First-principles data

Within revPBE+D3(BJ), BiCs2I6Na (Fm-3m, No. 225) (-1.5% (111) biaxial strain) is found to have a computed band gap of 1.99 eV.